La$_2$ZrS$_5$ in Pnma | HSE06 | calculated band gap E$_g$: 1.87 eV
Ca$_4$NTe$_2$ in I4/mmm | r2SCAN+rVV10 | E$_f$: -1.44 eV/atom
MoAuAl$_2$ in P4/mmm | r²SCAN | real part of the relative permittivity at 633 nm: 7.1 | imaginary part of the relative permittivity at 633 nm: 18
CsK$_2$AlAs$_2$ in Ibam | r2SCAN+rVV10 shifted to the HSE06 gap | static refractive index n(0): 2.54 | high-frequency relative permittivity: 6.44 | refractive index at a wavelength of 589 nm: 3.00 | birefringence in the long-wavelength limit: 0.127 | birefringence at 589 nm: 0.135 | direct optical absorption onset E$_{onset}$ at 1 μm⁻¹: 1.52 eV
Sr6PtSb2 in P-62m | r2SCAN+rVV10 | E$_f$: -0.88 eV/atom
CrRh$_4$ZnGa$_2$ in P4/mmm | r²SCAN | stiffness coefficient c$_{11}$: 339 GPa | stiffness coefficient c$_{12}$: 108 GPa | stiffness coefficient c$_{13}$: 174 GPa | stiffness coefficient c$_{33}$: 283 GPa | stiffness coefficient c$_{44}$: 119 GPa | stiffness coefficient c$_{66}$: 65.0 GPa
Pr$_3$ReO$_7$ in Cmcm | r²SCAN (remark: 4f levels left out) | calculated band gap E$_g$: 0.42 eV
AcCoGeH in P4/nmm | r²SCAN | ⟨V$_{Bader}$⟩(Ac): 24.8 Å3 | ⟨V$_{Bader}$⟩(Co): 14.4 Å3 | ⟨V$_{Bader}$⟩(Ge): 22.7 Å3 | ⟨V$_{Bader}$⟩(H): 10.4 Å3
BaPt$_2$In in R$\bar{3}$m | r²SCAN | optical reflectivity R at 450 nm: 39 % | optical reflectivity R at 550 nm: 52 % | optical reflectivity R at 633 nm: 51 % | optical reflectivity R at 650 nm: 52 %
La6Ge2BiTe3 in C2/m | r2SCAN+rVV10 | N(E$_F$): 0.24 per eV per atom
Fr$_2$MnI$_5$ in I4mm | r2SCAN+U+rVV10 shifted to the HSE06 gap | calculated E$_{onset}$ − E$_g$: 0.09 eV | direct optical absorption onset E$_{onset}$ at 10 μm⁻¹: 0.86 eV | direct-transition absorption coefficient α(589 nm): 2.1 per μm | ideal solar cell efficiency for a 0.5 μm thick absorber with direct absorption only: 19.3 %
ordered Cs$_{0.625}$Rb$_{0.375}$Cl in R$\bar{3}$m | r2SCAN+rVV10 | cesium 5p occupation number per atom: 6.0 | occupied Cs 5p band centre relative to the VBM: -5.86 eV | rubidium 4p occupation number per atom: 6.0 | occupied Rb 4p band centre relative to the VBM: -8.32 eV | chlorine 3p occupation number per atom: 5.8 | occupied Cl 3p band centre relative to the VBM: -0.35 eV
Al4AgPtY2 in Amm2 | r²SCAN | Y 4d projected DOS at the Fermi level (states/eV per Y atom): 0.51 | Pt 5d projected DOS at the Fermi level (states/eV per Pt atom): 0.11 | Ag 4d projected DOS at the Fermi level (states/eV per Ag atom): 0.043 | Al 3p projected DOS at the Fermi level (states/eV per Al atom): 0.18
C9H14AgN3O5 in P-1 | r2SCAN+rVV10 | formation energy relative to the convex hull: 269 meV per atom | cohesive energy of the solid: 4.51 eV/atom | mass per unit volume: 2.03 g/cm³
La$_2$Mg$_4$NiPt in Amm2 | r²SCAN | ε″ (interband, 3 eV): 9.9 | ε″ (interband, 5 eV): 4.8
Sr$_2$ZnRhO$_6$ in I4/m | r²SCAN | B$_0$: 146 GPa